DFT results

[DFT-PBEsol] norsethite BaC2MgO6 (11-20) surface (space group R-3m), t_film = 10.1 Å: IP = 6.56 eV